DFT results

## reaction Ru(cymene)(chd)* + O* → Ru(cyclo[C(CH(CH3)2)CHCHC(CH2)CHCH])(chd)* + OH* on Ru(0001), chd: 1,3-cyclohexadiene, cymene: p-cymene
harmonic transition-state theory on r2SCAN+rVV10//rev-vdW-DF2 results
remark: the same calculation in rev-vdW-DF2 missed its lab check on barriers; an adsorbate's ring lies on the surface, and has nearly left its metal
log10 of the reverse rate constant in s⁻¹ at 300 °C, per site at unit coverages: -20.2

## reaction Mo(C6H6)(CO)3* → Mo(cyclo[CCHCHCHCHCH])(CO)3* + H* on Mo(110)
harmonic transition-state theory on r2SCAN+rVV10//rev-vdW-DF2 results
remark: the same calculation in rev-vdW-DF2 missed its lab check on barriers; an adsorbate's ring lies on the surface, and has nearly left its metal; it probably has a faster way to split
log10 of the reverse rate constant in s⁻¹ at 300 °C, per site at unit coverages: 0.0

## reaction Rh(EtCp)(CO)2* + O* → Rh(CO)2* + cyclo[C(CH2CH3)(O)CHCHCHCH]* on Rh(111)
harmonic transition-state theory on r2SCAN+rVV10//rev-vdW-DF2 results
remark: the same calculation in rev-vdW-DF2 missed its lab check on barriers; a ligand is bound by another atom than usual; the saddle is only one stage's, and another may be higher; DFT didn't follow the whole path; the slab's lower magnetic state isn't used
log10 of the reverse rate constant in s⁻¹ at 300 °C, per site at unit coverages: 0.1

## surface reaction CHCHCHCC(ads) + O(ads) → CCHCHCC(ads) + OH(ads) on Ir(100)
harmonic transition-state theory on r2SCAN+rVV10//rev-vdW-DF2 results
remark: the same calculation in rev-vdW-DF2 missed its lab check on barriers
log10 of the reverse rate constant in s⁻¹ at 300 °C, per site at unit coverages: 9.9

## SiH₂Cl₂* → SiHCl₂* + H* step on Co/Si-terminated CoSi(100) carrying 0.6 preadsorbed 1,4-diisopropyl-1,4-diazabutadiene (iPr-dad) ligands per nm², 1.56 nm² cell, iPr-dad: 1,4-diisopropyl-1,4-diazabutadiene
harmonic transition-state theory on rev-vdW-DF2 results
remark: this method missed its lab check on clean surfaces' barriers
log10 of the reverse rate constant in s⁻¹ at 300 °C, per site at unit coverages: 9.4
log10 of the reactive sticking probability at 300 °C, assuming no blocking by the layer: 0.0